Simulation summary

formula	system	method	remark	formation energy relative to the unstrained crystal at -1.5% hydrostatic volume strain, charge -2, Fermi energy at the valence band edge [meV]	formation energy relative to the unstrained crystal at +1.5% hydrostatic volume strain, charge -2, Fermi energy at the valence band edge [meV]	E_form(ε_biax = -2%) − E_form(ε_biax = 0), (001) plane, q = -2, EF = EV [meV]	E_form(ε_biax = +2%) − E_form(ε_biax = 0), (001) plane, q = -2, EF = EV [meV]	formation energy at -1% strain under [100] uniaxial stress relative to the unstrained crystal, charge state -2, energetically most favourable orientation, Fermi level at the valence band maximum [meV]	formation energy at +1% strain under [100] uniaxial stress relative to the unstrained crystal, charge state -2, energetically most favourable orientation, Fermi level at the valence band maximum [meV]
4H-silicon carbide	complex formed by an Al substitutional on Si and a Sc substitutional on Si (Al(Si)–Sc(Si)), in its lowest form at each charge	HSE06	the pair may not be bound; not checked against measurements	304	-300	666	-1032	25	-245